r2SCAN meta-GGA predicts that a Zn atom (bonded to 4 O at 1.92 to 2.06 Å) in low-density amorphous InGaZnO4 (5.24 g/cm³) (defect-free, melt-quenched sample 2) (remark: such values missed their lab check; a learned potential made the glass) has a QCC C_Q for Zn-67 of -25.9 MHz and an electric field gradient asymmetry parameter of 0.24.
LAK on r2SCAN geometries gives a Zn atom (bonded to 4 O at 1.95 to 2.27 Å) in In-Zn-O in the amorphous phase (In:Zn at. ratio 1:1) (defect-free, melt-quenched sample 4) (remark: such values missed their lab check; a learned potential made the glass) a QCC C_Q for Zn-67 of 27.7 MHz.
HSE06 on r2SCAN geometries gives a Zn atom (bonded to 4 O; 3.90 Å from the defect) at an O vacancy (charge 0; the missing O was bonded to 1 In, 1 Ga and 1 Zn; nearest metals Ga at 1.4 Å, Zn at 1.5 Å, In at 2.8 Å, Ga at 3.3 Å and Zn at 3.5 Å) in amorphous In-Ga-Zn-O (In:Ga:Zn = 1:1:4) (remark: such values missed their lab check; a learned potential made the glass) a QCC C_Q for Zn-67 of -16.2 MHz.
r2SCAN meta-GGA predicts that a Zn atom (bonded to 4 O at 1.93 to 2.11 Å) (the lower in coupling of 2 such) in amorphous In-Ga-Zn-O (In:Ga:Zn = 1:1:2) (defect-free, melt-quenched sample 2) (remark: such values missed their lab check; a learned potential made the glass) has a QCC C_Q for Zn-67 of -24.4 MHz and an electric field gradient asymmetry parameter of 0.44.